Computed values

## tetragonal barium titanium oxide
GW (G0W0 from PBE) results
calculated band gap: 3.31 eV
experimental value: band gap = 3.3 eV (perovskite, approximate)

## monoclinic YScIn2N4 (space group Pm, no. 6), +3% biaxial strain in the (001) plane
DFT-PBEsol results
volume per atom: 13.2 Å^3/atom

## HgPSe2 (space group R-3m)
DFT-PBE results
volume per atom: 22.4 Å^3/atom

## CuFeC2O6 (space group R-3), -2.25% biaxial strain in the (0001) plane
CHGNet 0.3.0 (machine-learned potential) results
volume per atom: 9.7 Å^3/atom

## trigonal ordered Hg0.5Mg0.5Se (space group P3m1, no. 156)
r2SCAN0 results
calculated minimum direct band gap: 1.946 eV

## tetragonal ordered SnSe0.5Te0.5 (space group P4/mmm, no. 123)
DFT-r2SCAN results
ΔHf: -0.30 eV/atom

## ScSb3Se4Te2 (space group R3m), +1% biaxial strain in the (0001) plane
PBE+D3(BJ) results
calculated minimum direct band gap: 0.464 eV

## HfAl (space group P-6m2), +1% uniaxial strain along [1-100]
DFT-PBEsol results
avg. transverse strain εT: -0.362 %

## orthorhombic TiCr2Si6 (space group C222, no. 21)
DFT-PBE results
N(E) within ~0.2 eV of EF: 0.573 states/eV per atom

## D019 Fe3Sn, spins ferromagnetic
DFT (LDA) results
remark: doubtful: it includes the strain energy of another functional's geometry
ΔHf: 0.09 eV/atom

## HgZnS2 (space group P2)
DFT-r2SCAN results
calculated minimum direct band gap: 0.975 eV

## orthorhombic strontium titanium oxide (space group Amm2, no. 38)
DFT-PBE results
D_calc: 4.965 g/cc
average nearest-neighbor distance: 2.057 angstrom
unit-cell edge length a: 3.923 angstrom
b: 5.582 angstrom
c: 5.603 angstrom
Sr-site bond length averaged over the 5 nearest neighbours: 2.716 angstrom
experimental value: SrTiO3 (isometric, Pm-3m): density = 5.13 g/cm³ (single crystal)

## Pb2TeSeO6 (space group Pm), -3% uniaxial strain along [010], other dimensions held
DFT-r2SCAN results
calculated band gap: 2.72 eV

## marcasite-type iron diphosphide
DFT-PBE results
remark: doubtful
hole eff. mass (directional harmonic avg.): 1.669 m0

## AgHgIn6 (space group P-6m2), -1.5% biaxial strain in the (0001) plane, other dimensions held
DFT-PBEsol results
calculated band gap: 0.00 eV

## tetragonal BaSr2Ti3O9 (space group P4/mmm, no. 123)
DFT-PBE results
ΔHf: -3.13 eV/atom